{"formula": "zinc-blende Sn0.5Si0.5", "case": "Pmm2 order with 100% unlike pairs", "xc": "PBE", "calculated band gap [eV]": 0.38}
{"formula": "BaSrTi2O6", "sg": "P4/mmm", "xc": "HSEsol", "calculated band gap [eV]": 3.19, "experiment": "Ba0.5Sr0.5TiO3 (alloy, Pm-3m): optical gap = 3.2 eV (film, spin-coated at 8000 rpm on Si, annealed at 850 C, Tauc plot from reflectance)"}
{"formula": "GeSe", "case": "sheet, +1.5% biaxial strain in its plane", "xc": "r2SCAN", "calculated band gap [eV]": 1.43}
{"formula": "Fe5Ni3", "sg": "#65", "xc": "LAK", "calculated band gap [eV]": 0.00}
{"formula": "SnBi2Sb2Te7", "sg": "#156", "case": "+0.8% biaxial strain in the (0001) plane", "xc": "PBE0@PBE", "remark": "doubtful: the step to a band edge, which was taken from another method's bands, may not hold here", "calculated band gap [eV]": 0.73}
{"formula": "ordered GaTe0.5Se0.25S0.25", "sg": "#156", "xc": "SCAN", "calculated band gap [eV]": 0.45}
{"formula": "Li4YTaO6", "sg": "#5", "case": "+0.8% uniaxial strain along [100]", "xc": "PBE0@PBE", "calculated band gap [eV]": 6.59}
{"formula": "cubic NaTaO3", "xc": "GW (G0W0 from PBE)", "calculated band gap [eV]": 3.58, "experiment": "NaTaO3 (phase not stated): band gap = 4.0 eV (powder, NiO-loaded photocatalyst)"}